First-principles data

We ran r2SCAN meta-GGA on CuAuZnGeS4 [I-4] (remark: doubtful: the cell and its end members may not have kept one structure) and found that its enthalpy of mixing ΔH$_{mix}$ from the I-4 end members Cu$_2$ZnGeS$_4$ and Au$_2$ZnGeS$_4$ is 12.87 meV/atom.